| Formula | Space group | Functional | Average volume per atom [Å³/atom] |
|---|---|---|---|
| Ti3Re2FeO | Fd-3m | r2SCAN | 14 |